SrIrSb2 (Cmcm) was studied in r2SCAN+rVV10, where its average QTAIM charge of Sr equals 1.42 e, its average QTAIM charge of Ir equals -1.21 e and its average QTAIM charge of Sb equals -0.11 e.
Al3IrSr (No. 74) was studied in DFT-r2SCAN, where its volume per atom equals 21 Å³/atom.